Calculated properties

| compound | symmetry | system | method | result |
|---|---|---|---|---|
| ordered RuGa0.5Al0.5 | Fm-3m | - | DFT-HSE06 | electronic density of states near the Fermi level (within about 0.2 eV) 0.643 states/eV per atom; mean magnitude of the group velocity on the Fermi surface 6.238 10⁵ m/s |
| VRuRhPt | Pmmm | - | DFT-r2SCAN | atomic volume 13.8 Å³/atom |
| ordered In0.375Ga0.625Se0.625S0.375 | P3m1 | - | DFT (LDA) | CBM effective mass 0.11 m_0 |
| Ti4Pt4In2BiSb | I-4 | +4.5% uniaxial strain along [110] | DFT-PBEsol | strain energy Es 18.11 meV atom⁻¹; axial stress under uniaxial loading (tensile positive) 6.628 GPa |